DFT results

Compound  Space group  Case  Method  Result
Sn₂NbSSe₅  P3m1  at 6 GPa  OFR2  electronic density of states near the Fermi level (within about 0.2 eV) 0.249 states/eV per atom
Sc4Pt3In  R-3m  -  r²SCAN  electronic density of states near the Fermi level (within about 0.2 eV) 0.555 states/eV per atom; Voigt–Reuss–Hill shear modulus 34.51 GPa; E_Hill 94.82 GPa; C11 184.2 GPa; C12 109.4 GPa; C13 88.08 GPa
GaAlRu₄La₄  C2  biaxially strained by +2.4% in the (100) plane  PBEsol  electronic density of states near the Fermi level (within about 0.2 eV) 0.569 states/eV per atom; strain energy 6.710 meV/atom; half-trace of the in-plane stress tensor (compression negative) 2.208 GPa
BiBa₂I  P4/mmm  -  LDA  electronic density of states near the Fermi level (within about 0.2 eV) 0.219 states/eV per atom; average electron speed at the Fermi level 3.446 10⁵ m/s